Simulation summary

optB86b-vdW predicts that a bilayer of BiTeBr (Te-Bi-Br from the bottom) on BiTeBr (Br-Bi-Te from the bottom) sliding from AcB CaB to AcB AbC stacking (sites lettered from the bottom, anions in capitals) (remark: not checked against measurements) has a lattice constant a (taken from the isolated layer and kept fixed) of 4.265 Å, an electrostatic potential step change (top − bottom, in vacuum) of 88.9 mV, a switchable 2D polarization (half the absolute change in out-of-plane dipole moment per unit area) of 0.393 pC/m, a C11 (2D, monolayer) of 29.7 N/m and a C12 (2D, monolayer) of 8.0 N/m.